Simulation summary

Within PBE0-D3(BJ)//ωB97X-D3(BJ), the gas-phase dissociative ionization e⁻ + Hdmpd → dmpd + H⁺ + 2 e⁻ (parent molecule: 2,4-dimethyl-1,3-pentadiene, dmpd: 2,4-dimethylpentadienyl radical) is found to have a thermodynamic threshold energy at 0 K of 17.00 eV.
Within CCSD(T)//ωB97X-D3(BJ), the gas-phase electron-impact dissociative ionization e + SiHClI → SiClI⁺ + H + 2e (remark: not checked against measurements) is found to have a thermodynamic threshold energy at 0 K of 11.13 eV.
the gas-phase dissociative ionization e⁻ + GeOCl → GeCl⁺ + O + 2 e⁻ was studied in B2GP-PLYP-D3(BJ)//ωB97X-D3(BJ) (remark: not checked against measurements), where its thermodynamic threshold energy at 0 K equals 11.20 eV.
the ionizing electron–SiF2(NH2)2 collision producing SiF2(NH2) + NH2⁺ + 2e in the gas phase was studied in ωB97M-V//ωB97X-D3(BJ) (remark: not checked against measurements), where its thermodynamic threshold energy at 0 K equals 16.21 eV.
Within r²SCAN-D4//ωB97X-D3(BJ), the gas-phase dissociative electron attachment e⁻ + Sc(OMe)2 → Sc(OMe)⁻ + OCH3 (remark: not checked against measurements) is found to have a thermodynamic threshold energy at 0 K of 4.12 eV.
the gas-phase dissociative electron attachment e⁻ + Ru(MeCp)(dmpd) → Ru(dmpd)⁻ + MeCp (dmpd: 2,4-dimethylpentadienyl) was studied in ωB97M-V//ωB97X-D3(BJ) (remark: not checked against measurements), where its thermodynamic threshold energy at 0 K equals 4.86 eV.
Within CCSD(T)//ωB97X-D3(BJ), the gas-phase dissociative ionization e⁻ + PH(SiH3) → P(SiH3)⁺ (rearranged) + H + 2 e⁻ (remark: not checked against measurements) is found to have a thermodynamic threshold energy at 0 K of 11.31 eV.
Within B2GP-PLYP-D3(BJ)//ωB97X-D3(BJ), the gas-phase dissociative electron attachment e⁻ + Ru(CO)(PMe3) → Ru(CO)⁻ + PMe3 (remark: not checked against measurements; a ground state's spin is unsure; spin-contaminated) is found to have a thermodynamic threshold energy at 0 K of 1.19 eV.
Within B2GP-PLYP-D3(BJ)//ωB97X-D3(BJ), dissociative electron attachment to gas-phase HfCl(OH)2 forming OH⁻ and HfCl(OH) (remark: not checked against measurements; the spin-orbit correction may lower a closed shell slightly too much) is found to have a thermodynamic threshold energy at 0 K of 3.83 eV.
Within ωB97M-V//ωB97X-D3(BJ), electron-attachment-induced NH2 loss from gas-phase TaCl4(NH2) giving TaCl4⁻ (remark: not checked against measurements; a ground state's spin is unsure) is found to have a thermodynamic threshold energy at 0 K of 1.65 eV.
the gas-phase dissociative ionization e⁻ + tBuCOOH → (CH3)3CCO⁺ + OH + 2 e⁻ (parent molecule: pivalic acid) was studied in PBE0-D3(BJ)//ωB97X-D3(BJ), where its thermodynamic threshold energy at 0 K equals 11.05 eV.
Within r²SCAN-D4//ωB97X-D3(BJ), the gas-phase dissociative ionization e⁻ + SnH3(SiMe3) → SnH3 + SiMe3⁺ + 2 e⁻ (remark: not checked against measurements) is found to have a thermodynamic threshold energy at 0 K of 9.03 eV.
the RuO2(OH)⁺ + OH + 2e⁻ channel in electron ionization of gas-phase RuO2(OH)2 was studied in r²SCAN-D4//ωB97X-D3(BJ) (remark: not checked against measurements), where its thermodynamic threshold energy at 0 K equals 12.87 eV.
the dissociative (e,2e) reaction of gas-phase InCl(NH2) leading to neutral In(NH2) and the Cl⁺ ion was studied in CCSD(T)//ωB97X-D3(BJ) (remark: not checked against measurements), where its thermodynamic threshold energy at 0 K equals 15.08 eV.
the gas-phase dissociative electron attachment e⁻ + ZnCpCl → ZnCp⁻ + Cl was studied in PBE0-D3(BJ)//ωB97X-D3(BJ) (remark: not checked against measurements), where its thermodynamic threshold energy at 0 K equals 2.54 eV.
the ionizing electron–RuCl(OH) collision producing RuCl + OH⁺ + 2e in the gas phase was studied in PBE0-D3(BJ)//ωB97X-D3(BJ) (remark: not checked against measurements), where its thermodynamic threshold energy at 0 K equals 16.70 eV.
the gas-phase dissociative electron attachment e⁻ + Rh(C5Me5)(C2H4) → Rh(C2H4) + C5Me5⁻ was studied in B2GP-PLYP-D3(BJ)//ωB97X-D3(BJ) (remark: not checked against measurements), where its thermodynamic threshold energy at 0 K equals 2.36 eV.
the gas-phase dissociative electron attachment e⁻ + LaF → La + F⁻ was studied in CCSD(T)//ωB97X-D3(BJ) (remark: not checked against measurements; includes a large, rough spin-orbit shift; spin-contaminated; an atom's spin-orbit lowering may be too small), where its thermodynamic threshold energy at 0 K equals 3.27 eV.
the gas-phase dissociative electron attachment e⁻ + AsH2(OMe) → AsH2 + OCH3⁻ was studied in B2GP-PLYP-D3(BJ)//ωB97X-D3(BJ) (remark: not checked against measurements), where its thermodynamic threshold energy at 0 K equals 1.33 eV.
the gas-phase ion-pair formation e⁻ + SiMeBr3 → SiBr3⁻ + CH3⁺ + e⁻ was studied in B2GP-PLYP-D3(BJ)//ωB97X-D3(BJ) (remark: not checked against measurements), where its thermodynamic threshold energy at 0 K equals 10.48 eV.
the gas-phase dissociative electron attachment e⁻ + Ru(allyl)I(CO)2 → Ru(allyl)(CO)2⁻ + I was studied in ωB97M-V//ωB97X-D3(BJ) (remark: not checked against measurements), where its thermodynamic threshold energy at 0 K equals 0.51 eV.
Within PBE0-D3(BJ)//ωB97X-D3(BJ), the gas-phase dissociative ionization e⁻ + AlCl(NMe3) → AlCl⁺ + NMe3 + 2 e⁻ (remark: not checked against measurements) is found to have a thermodynamic threshold energy at 0 K of 9.79 eV.
Within ωB97M-V//ωB97X-D3(BJ), the gas-phase dissociative ionization e⁻ + TiCpCl3 → TiCpCl2 + Cl⁺ + 2 e⁻ (remark: not checked against measurements) is found to have a thermodynamic threshold energy at 0 K of 16.38 eV.
Within r²SCAN-D4//ωB97X-D3(BJ), the gas-phase dissociative ionization e⁻ + SiF3(NHtBu) → SiF3 + NHtBu⁺ (rearranged) + 2 e⁻ (remark: not checked against measurements) is found to have a thermodynamic threshold energy at 0 K of 9.59 eV.